crystal, system, theory, remark, charge state of lowest formation energy with EF at the germanium valence band edge [e], charge state of lowest formation energy at the Ge conduction band minimum [e]
interstitial hydrogen near the interface between GeO2 and Ge(111), "6.2 Å on the Ge side of interface 1, coordinated by 2 Ge at charge +1 and by 1 Ge at charge -1", r2SCAN meta-GGA, one site in one model; shallow levels aren't counted, 1, -1
O vacancy with 2 H atoms added near the interface between Al2O3 and Ge(001), "0.4 Å into amorphous Al2O3 from interface 1, the upper Ge(001) face against Al2O3", HSE06 hybrid DFT, one site in one model; shallow levels aren't counted; the passivant doesn't stay bonded at the defect; includes a wider rearrangement of the stack; its rebonding leaves an atom further out short of a bond, 2, 0.00